First-principles data

non-crystalline Ga-Zn oxide of metal composition Ga:Zn = 2:1, O atom (bonded to 3 Ga; 3.33 Å from the defect) at an O vacancy (charge +2; the missing O was bonded to 2 Ga and 2 Zn; nearest metals Ga at 2.1 Å, Zn at 2.2 Å, Ga at 2.4 Å, Ga at 3.5 Å and Zn at 3.5 Å) by HSE06 on r²SCAN geometries (remark: such values missed their lab check; a learned potential made the glass; includes a lasting rearrangement of the glass) → ¹⁷O quadrupolar coupling constant C_Q 6.00 MHz
baddeleyite (zirconium dioxide), F_{O}–F_{O}, charge +1, spin 1/2, on the O site with 3 Zr at a mean 2.09 Å and the O site with 3 Zr at a mean 2.09 Å, about C1 symmetry, nucleus: Zr with 7 O at 2.07 to 2.30 Å, 3.33 Å from the atom with the most spin by HSE06 (remark: hardly checked against measurements for such a metal; much of the isotropic part may be the PAW potential's error; the isotropic part is numerically unsure by about 3 MHz; the orbital term is left out, and may be large; the isotropic part lacks core polarization) → ⁹¹Zr hyperfine interaction tensor eigenvalue closest to zero 6.85 MHz, A(⁹¹Zr) principal value (middle in magnitude) 9.43 MHz, A(⁹¹Zr) principal value (largest in magnitude) 11.6 MHz
aqueous [Fe(C4H2O4)(H2O)4]⁺, octahedral, sextet, ligand bound by 2 carboxyl O; ligand, in any protonation state: maleate by ωB97M-V/SMD//B3LYP-D4 with no outer waters → lowest Wiberg bond index (WBI) among the Fe–carboxyl O bonds 0.42, maximum Fe–O(carboxyl) Wiberg bond index (WBI) 0.43, minimum iron–water Wiberg bond index 0.19, maximum iron–water bond order (Wiberg) 0.22
hydroxylated anatase TiO2(001) at a terminal OH coverage of 4.7 nm⁻², Cl atom (in Cl2HOTi; bonded to Ti; one of 2 alike) of the adsorbed product of the step O-TiCl3* + H2O → O-TiCl2(OH)* + HCl (earlier: TiCl4 binds at O-H and loses Cl as HCl), coverage 0.78 × 10¹⁴ cm⁻² by HSE06 ΔSCF on r²SCAN+rVV10 geometries (remark: not checked against measurements; the real surface's full reconstruction is left out; the product may have lower forms) → ΔBE(Cl 2p3/2) vs. Cl bonded to Ti in TiCl4(g) -1.68 eV
β-Si3N4(0001) (NH2: 6.0 nm⁻², NH: 6.0 nm⁻²), etch step (*N)2(*NH)Si(OH) + HCl(g) → (*N)2(*NH)SiCl + H2O(g) (HCl replacing OH), periodic slab with a lateral area of 1.50 nm² by HSE06-D3(BJ)//r²SCAN+rVV10 with a CCSD(T) cluster correction (remark: not checked against measurements; a proton is already shared or passed in the adsorbed state) → reactant adsorption energy (negative if bound) -0.82 eV
the reaction HN(CH3)2* → N(CH3)2* + H* on Al/Ru-terminated RuAl(110) by r²SCAN+rVV10//rev-vdW-DF2 (remark: the same calculation in rev-vdW-DF2 missed its lab check; the slab's lower magnetic state isn't used) → activation energy (E_a) relative to the adsorbed reactant state 1.17 eV, E_TS relative to the gas-phase reactant -0.24 eV
reactant complex of the gas-phase protolysis Sc(acac)3 + HCl → Sc(acac)2Cl + Hacac, singlet; Hacac: acetylacetone (enol), acac: acetylacetonate by ωB97X-D3(BJ) → d(H–O) for the bond formed by the reaction 1.77 angstrom, H–O Mayer BO (bond made in the reaction) 0.06
adsorbate-free Mo (110) facet, Nb atom (in Cl2Nb; bonded to 2 Cl, and to 4 Mo of the surface) of reacted NbCl5 (split into Cl2Nb (on Mo) and 3 × Cl (on Mo)), coverage 0.89 × 10¹⁴ cm⁻² by PBEsol ΔSCF on r²SCAN+rVV10 geometries (remark: not checked against measurements; other products may be lower; less sure for a transition metal in a compound) → XPS chemical shift of Nb 3d5/2 vs. Nb bonded to 5 Cl in NbCl5(g) (adsorbate-free surface work function added) -6.12 eV
[WO2F(OH)(H2O)2](aq) + e⁻ ⇌ [WOF(OH)3]⁻(aq) + H2O by PBE0-D3(BJ)/SMD//B3LYP-D4 with no outer waters and a literature proton hydration energy (remark: the same calculation in ωB97M-V/SMD missed its lab check; the method's mean absolute error on like measurements is 0.38 V) → standard reduction potential vs. SHE -0.61 V
aqueous reaction of OH⁻ and N(CH3)4⁺ with Si(NH2)2(OH)-N(SiH3)2 (a model cluster for Si3N4) that breaks the Si–N bond, associative alternative to the most favorable pathway found, 1 M etchant as a preformed complex, 3 added explicit waters by ωB97M-V/C-PCM//B3LYP-D4 (remark: this method missed its lab check; ωB97M-V's Si-N barriers are far below those from measured etch rates) → Gibbs energy of activation at 25 °C taken as the largest increase from the reactants or any preceding minimum 58.8 kJ/mol
free-standing wz-AlN(0001) (bulk space group P6_3mc, thickness of 2 cation layers), OH⁻/H⁺ adsorbed on the positive/negative polar surface, 3 of each per 2×2 supercell of area 33 Å² by one-shot HSE06 on r²SCAN+rVV10 orbitals and geometries (remark: this method missed its lab check; it may have no barrier to the lower form; sensitive to the arrangement of H; only metastable; the k-mesh can miss a band edge) → depth of the bulk valence band maximum below the vacuum level of the positive polar face 7.53 eV, IE from the bulk valence band edge (P⁻ face) 5.40 eV
the reaction Al(EtCp)Cl* → AlCl* + (EtCp)* on Al-terminated Ni2Al3(10-11) by r²SCAN+rVV10//rev-vdW-DF2 (remark: this method puts whole depositions too far uphill) → energy of reaction with all species adsorbed separately -0.65 eV
TiTaN2 (I41/amd, No. 141), Zn_{Ti} defect, ordered alloy by RPBE on r²SCAN geometries (remark: not checked against measurements) → solution energy of Zn relative to bulk Zn and bulk Ti 3.38 eV
non-crystalline In–Ga–Zn oxide with [In]:[Ga]:[Zn] = 2:3:1, Ga atom (bonded to 4 O at 1.79 to 1.89 Å), sample 8, generated by quenching, no defect introduced by r²SCAN with semicore states (remark: such values missed their lab check; a learned potential made the glass) → ⁷¹Ga C_Q 17.6 MHz
an intermediate of the gas-phase ligand exchange Nb((CH3)3CN)(N(CH3)2)3 + Al(CH3)2Cl → Nb((CH3)3CN)(N(CH3)2)2Cl + Al(N(CH3)2)(CH3)2, singlet, with both the old and the new bonds by r²SCAN-D4//ωB97X-D3(BJ) (remark: not checked against measurements) → ΔH(298 K) relative to separated reactants -150.2 kJ/mol
adsorbate-free Ru (0001) facet, surface Ru atom (bonded to 9 Ru, and to C of the adsorbate; level with the adsorbate-free surface's top heavy atom; one of 2 alike) beside intact adsorbed Mo(C6H6)2, coverage 0.99 × 10¹⁴ cm⁻² by r²SCAN+rVV10 (remark: partly dissociated, with a bond stretched by over 18%; at best metastable, as a reacted form is lower) → shortest Ru–Ru bond 2.57 angstrom, longest Ru–Ru bond length 2.74 angstrom, ruthenium–carbon bond distance to the adsorbate 2.56 angstrom
α-Al2O3(1-102), hydroxylated with 4.1 singly coordinated (terminal) OH and 4.1 bridging OH per nm², ordered monolayer of the aminosilane C14H16F17NSi (O-H* + R-SiMe2(NMe2) → O-SiMe2R* + HNMe2, R = 1H,1H,2H,2H-perfluorodecyl), packing density 2.05 molecules/nm², 1 per supercell by r²SCAN+rVV10 on rev-vdW-DF2 geometries (remark: not checked against measurements) → grafting energy per molecule from the vapour onto the ungrafted surface (favourable when negative) -1.78 eV
free-standing (111) slab of monoclinic (P21/c) ZrO2 with 6 cation layers, bare slab, 2 Gd_Zr + 1 V_O per 49 Å² cell, Gd in the middle layers by r²SCAN+rVV10 (remark: not checked against measurements) → mean Gd ECoN 6.35, average Gd bond length 2.292 angstrom, average Bader charge on the gadolinium atoms 2.11 e, shortest Gd–Gd distance 3.61 angstrom, minimum distance between Gd and the oxygen vacancy 1.95 angstrom, mean per-bond change in bond vector at large distances from the dopants 0.06 angstrom
Ge(111), with one Cl on each top Ge atom, recoil ejection of GeCl from the surface, kick along the outward normal to the group GeCl as a whole, which has 3 Ge-Ge bonds to the surface and whose Ge lies 2.16 Å below the highest atom, 1.25 nm² cell at 0 K by PBEsol on r²SCAN geometries (remark: the same calculation in r2SCAN missed its lab check on differences between elements' cohesive energies) → energy cost of removing a neutral GeCl group with both fragment and surface held rigid 4.59 eV
IGZO (InGaZnO4) (P2/m, No. 10), V_{O}–V_{O}, Ga and Zn ordered in rows, charge +1, spin 1/2, on the O site with 3 In and 1 Zn at a mean 2.12 Å and the O site with 3 In and 1 Zn at a mean 2.12 Å, about C2h symmetry, nucleus: In with 4 O at 2.17 to 2.26 Å, 3.3 Å from the atom with the most spin, mean of 2 alike by r²SCAN on HSE06 geometries (remark: this charge is never the stable one) → NQCC of ¹¹⁵In 226 MHz, Voronoi spin population of the atom 0.074 electrons
lone W adatom on the Pd-alloyed Cu(100) surface, with Pd in 25% of top-layer sites by transition-state theory on r²SCAN+rVV10 (remark: not checked against measurements; functionals disagree on its spin; the added element's arrangement is assumed) → k_hop per path along the easiest direction (T = 25 °C) 1.4 s⁻¹, k_hop per path along the easiest direction (T = 100 °C) 420 s⁻¹, k_hop per path along the easiest direction (T = 250 °C) 280000 s⁻¹, k_hop per path along the easiest direction (T = 400 °C) 1e+07 s⁻¹
zirconium disilicide (ZrSi2) (Cmcm, No. 63), bound P–vacancy pair, with the vacancy on the Si site,, energetically most favorable Si site, P adjacent to 2 Si and 6 Zr, including the cost of creating the vacancy, relative to gas-phase P2 and elemental Si by RPBE on rescaled r²SCAN geometries (remark: not checked against measurements) → solution energy without ZPE correction -0.64 eV, solution energy E_sol with r²SCAN ZPE -0.61 eV
C substituting for O, with H added, near the a-SiO2/a-InGaZnO4 interface, 1.2 angstroms inside the SiO2 (amorphous) from interface 1 by TASK (remark: one site in one model; the same calculation in HSE06 missed its lab check) → ε(0/-1) − E_VBM, a-InGaZnO4 1.68 eV
non-crystalline In–Ga–Zn oxide with [In]:[Ga]:[Zn] = 2:1:2, O atom (bonded to 1 In, 1 Ga and 1 Zn; 2.54 Å from the defect) at an O vacancy (charge +2; the missing O was bonded to 2 In and 1 Zn; nearest metals In at 1.7 Å, In at 2.4 Å, Zn at 2.8 Å, Ga at 3.1 Å and Zn at 3.5 Å) by LAK on r²SCAN geometries (remark: such values missed their lab check; a learned potential made the glass; the sign means little, as η is near 1) → ¹⁷O quadrupolar coupling constant C_Q -4.64 MHz
diamond cubic Si (Fd-3m), S on Si's site next to a vacancy of Si, in its lowest form at each charge by HSE06 (remark: the spin is unsure) → relaxation volume in charge state 0 -23.3 Å³, minimum dE_f/dε over defect orientations for biaxial tensile strain in the (001) plane, charge state 0 85 meV/%, maximum dE_f/dε over defect orientations for biaxial tensile strain in the (001) plane, charge state 0 226 meV/%, strain sensitivity of the defect formation energy under [110] uniaxial tensile stress, signed minimum over orientations (q = 0) 4 meV/%, strain derivative of the defect formation energy for uniaxial stress along [110] (tensile strain positive), charge state 0, maximum over defect orientations 207 meV/%
α-cristobalite SiO2(101) with 4.9 Q3 silanols per nm², etch step (*O)3Si(OH) + HF(g) + NH3(g) → (*O)3SiF + H2O(g) + NH3(g) (HF replacing OH, with NH3 as the proton's relay), lateral cell area of 1.63 nm² by HSE06-D3(BJ)//r²SCAN+rVV10 (remark: r2SCAN+rVV10 missed its lab check on barriers; a higher saddle may lie on the way; other bonds change too; the saddle covers only a later part of the step) → activation energy from the adsorbed state 1.19 eV, overall activation energy with desorption included, taken as the largest climb from any state to a later one 1.44 eV
gaseous WCl2(NH2), name: amidodichlorotungsten by binary-encounter-Bethe (BEB) theory on G0W0 levels//ωB97X-D3(BJ) (remark: not checked against measurements) → total cross section for ionization by electron impact at 50 eV 15.2 Å², total cross section for ionization by electron impact at 70 eV 15.7 Å², total cross section for ionization by electron impact at 100 eV 15.0 Å², total cross section for ionization by electron impact at 200 eV 11.6 Å², total cross section for ionization by electron impact at 500 eV 6.73 Å², total cross section for ionization by electron impact at 1000 eV 4.05 Å²
aqueous Si–O hydrolysis (cluster: SiH(GeH3)2-OH, model for: SiGe, reagent: H2O, assisting species: H3PO4), 1 M etchant, 3 more waters treated explicitly, associative channel by r²SCAN-D4/SMD//B3LYP-D4 (remark: this method missed its lab check) → Gibbs free energy of association of the separated reactants into the reactant complex at 25 °C 13.8 kJ/mol, first transition-state Gibbs energy referenced to infinitely separated reactants (silicon–oxygen bond formation and 2 hydrogen transfers, 25 °C) 64.2 kJ/mol, ΔG(INT) vs. separated reactants (adduct, 25 °C) 70.0 kJ/mol, Gibbs free energy of the product complex relative to the separated reactants at 25 °C 18.8 kJ/mol
the reaction Al(C2H5)3* → Al(C2H5)2* + C2H5* on Al-terminated γ-TiAl(110) precovered with 3.7 N(CH3)2 per nm², 1.37 nm² cell by r²SCAN+rVV10//rev-vdW-DF2 (remark: the same calculation in rev-vdW-DF2 missed its lab check on clean surfaces' barriers; the barrier may be far too high, as the path may not begin at the reactant's lowest pose; the layer rearranges into a higher form than its reference, and a lower one may exist; getting through the layer probably has a higher barrier; the slab's lower magnetic state isn't used) → E_TS relative to the gas-phase reactant 0.04 eV
non-crystalline In–Ga–Zn oxide with [In]:[Ga]:[Zn] = 1:1:4, H atom (neighbours Zn at 1.63 Å (which has 3 O), Zn at 1.67 Å (3 O); nearest O at 2.41 and 2.85 Å) at an O vacancy with one H 3.4 Å away (charge -1; as H on metal; the missing O was bonded to 1 Ga and 2 Zn; the metals nearest to the vacant site are Zn at 1.6 Å, Zn at 1.7 Å, Zn at 2.1 Å, Zn at 2.2 Å and Zn at 3.3 Å) by LAK on r²SCAN geometries (remark: such values missed their lab check, which had only other elements; a learned potential made the glass; it may ionize in a larger cell; metals trap two of the electrons, and in HSE06 such forms are almost never as stable as charge +1; includes a lasting rearrangement of the glass) → NQCC C_Q for ²H 0.081 MHz, asymmetry η_Q of the quadrupole coupling tensor 0.20
aqueous [Hg(CH2N5)(OH)(H2O)], T-shaped, singlet, ligand bound by 1 ring N; ligand, in any protonation state: 5-aminotetrazolate by B3LYP-D4/C-PCM with no outer waters → bond distance d(O–H) for the H with the most positive atomic charge 0.970 angstrom, vibrational zero-point energy 231.8 kJ/mol, coordination number of Hg 3
non-crystalline Ga-Zn oxide of metal composition Ga:Zn = 1:1, O atom (bonded to 2 Ga and 1 Zn; 3.54 Å from the defect) at interstitial H (charge -1; as H on metal; nearest metals Zn at 1.6 Å, Zn at 2.2 Å, Zn at 2.4 Å, Zn at 2.8 Å and Ga at 2.8 Å) by r2SCAN (remark: such values missed their lab check; a learned potential made the glass; usually not the lowest form at this charge; includes a lasting rearrangement of the glass) → ¹⁷O quadrupolar coupling constant C_Q 4.14 MHz, asymmetry η_Q of the quadrupole coupling tensor 0.59